Computed values

Task: estimate the r²SCAN result for the (111) surface of VReSi4 (space group Cmmm).
Answer: γ_surf 2.16 J m⁻²

Q: What does r²SCAN give for the (02-21) surface of Ti6Ru7Be (space group R-3)?
A: The γ_surf is 2.91 J m⁻².

Q: What does GGA-PBEsol give for trigonal Cr3Pt2N2(0001) (space group P-3m1, No. 164) (non-spin-polarized)?
A: The γ_surf is 1.47 J m⁻².

Task: estimate the r²SCAN result for the (102) surface of Sr2TiGeO6 (space group P4/mmm).
Answer: γ_surf 1.16 J m⁻²

Task: estimate the r²SCAN+rVV10 result for monoclinic Sr3TeS2(311) (space group C2/m, No. 12).
Answer: γ_surf 0.48 J m⁻²

Q: What does r²SCAN give for orthorhombic La4GeN2(010) (space group Cmcm, No. 63)?
A: The γ_surf is 0.69 J m⁻².

Q: What does r²SCAN give for monoclinic Ti3O5(OH)2(401) (space group Cm, No. 8) (remark: perhaps lowered by a distortion)?
A: The γ_surf is 0.61 J m⁻².

Q: What does r²SCAN give for tetragonal SmTc2Si2(001) (space group I4/mmm, No. 139)?
A: The γ_surf is 1.63 J m⁻².

Task: estimate the r²SCAN result for tetragonal Zr3Ag2Al(103) (space group P4/mmm, No. 123).
Answer: γ_surf 1.61 J m⁻²

Q: What does r²SCAN+rVV10 give for the (101) surface of Cs2Cu2MgI3Br3 (space group P21/m)?
A: The γ_surf is 0.14 J m⁻².

Q: What does r²SCAN give for triclinic OsSi2P4(1-11) (space group P1, No. 1)?
A: The γ_surf is 1.31 J m⁻².

Task: estimate the r²SCAN result for the (21-1) surface of NbCu2Au15In2 (space group C2/m).
Answer: γ_surf 0.97 J m⁻²

Task: estimate the r²SCAN result for triclinic Ca17CuMo6O35F(001) (space group P1, No. 1) (remark: may be polar).
Answer: γ_surf 0.97 J m⁻²

Task: estimate the r²SCAN result for cubic Sr2HfGeO6(211) (space group Fm-3m, No. 225).
Answer: γ_surf 1.49 J m⁻²

Task: estimate the r²SCAN+rVV10 result for rhombohedral RaB2O4(10-14) (space group R3c, No. 161) (remark: may be polar).
Answer: γ_surf 0.59 J m⁻²

Q: What does r²SCAN give for trigonal AgMg2InO4(10-10) (space group P-3m1, No. 164)?
A: The γ_surf is 1.19 J m⁻².

Q: What does r²SCAN+rVV10 give for monoclinic ordered InTe0.75Se0.25(121) (space group P2/c, No. 13)?
A: The γ_surf is 0.39 J m⁻².

Task: estimate the r²SCAN result for the (112) surface of ThMnB2 (space group Pnma).
Answer: γ_surf 1.57 J m⁻²

Q: What does r²SCAN+rVV10 give for cubic La4Si3(100) (space group I-43d, No. 220)?
A: The γ_surf is 1.11 J m⁻².

Task: estimate the r²SCAN result for the (201) surface of TaGe (space group P213).
Answer: γ_surf 2.06 J m⁻²

Q: What does r²SCAN give for orthorhombic Hf4AsN4Te(100) (space group Pmma, No. 51)?
A: The γ_surf is 0.75 J m⁻².

Task: estimate the r²SCAN result for the (112) surface of TaPt5Si (space group P4/mmm).
Answer: γ_surf 1.46 J m⁻²

Task: estimate the GGA-PBEsol result for cubic Ni6CuZnN2(100) (space group Pm-3m, No. 221) (non-spin-polarized).
Answer: γ_surf 1.68 J m⁻²

Q: What does r²SCAN+rVV10 give for monoclinic Zn2Sn2SbP3(001) (space group C2, No. 5)?
A: The γ_surf is 0.79 J m⁻².

Q: What does r²SCAN+rVV10 give for tetragonal BaPdGa6(112) (space group P4/mmm, No. 123)?
A: The γ_surf is 1.12 J m⁻².

Task: estimate the r²SCAN result for tetragonal LaBi2O4Cl(001) (space group P4/mmm, No. 123) (remark: may be polar).
Answer: γ_surf 0.98 J m⁻²

Q: What does r²SCAN give for orthorhombic HfRu2Ta3O12(110) (space group Cmm2, No. 35)?
A: The γ_surf is 1.35 J m⁻².

Q: What does r²SCAN+rVV10 give for the (100) surface of Na2AgAs (space group Pnma)?
A: The γ_surf is 0.46 J m⁻².

Task: estimate the r²SCAN result for triclinic AgIn5Hf2(BO3)8(101) (space group P-1, No. 2).
Answer: γ_surf 0.90 J m⁻²

Task: estimate the r²SCAN+rVV10 result for trigonal SnCl2(10-13) (space group P-3m1, No. 164) (remark: perhaps lowered by a distortion).
Answer: γ_surf 0.07 J m⁻²

Q: What does r²SCAN+rVV10 give for rhombohedral Bi4TeSe4S(10-14) (space group R-3m, No. 166)?
A: The γ_surf is 0.44 J m⁻².

Task: estimate the r²SCAN result for the (110) surface of MgTiN2 (space group Pmc21).
Answer: γ_surf 1.47 J m⁻²